Task: estimate the PET-OMat-S+D3(BJ) (machine-learned potential) result for monoclinic ScAl$_5$N$_6$ in C2/m.
Answer: enthalpy of formation -1.50 eV per atom

Q: What does PET-OMAD-S (machine-learned potential) give for cubic W$_3$Nb in Pm$\bar{3}$m?
A: The enthalpy of formation is 0.50 eV per atom.

Q: What does DFT-PBE give for tetragonal RhCoAl$_2$ in P4/mmm (remark: doubtful: it includes the strain energy of another functional's geometry)?
A: The enthalpy of formation is -0.82 eV per atom.

Q: What does DFT-r2SCAN give for HgLiO4P in Pnma, No. 62 (remark: doubtful: it includes the strain energy of another functional's geometry)?
A: The enthalpy of formation is -1.94 eV per atom.